Calculated properties

r²SCAN run on Ni5Ir2Al5Si3 (space group R3m) finished: energy of formation = -0.64 eV/atom
r²SCAN run on tetragonal KCuSe2 (space group P4/mbm) finished: energy of formation = -0.68 eV/atom
r2SCAN+rVV10 run on tetragonal Na5Fe4(AsO4)5(SeO4) (space group I-4c2) finished: energy of formation = -1.63 eV/atom
r²SCAN run on NbMoSi (space group P-62m) finished: energy of formation = -0.59 eV/atom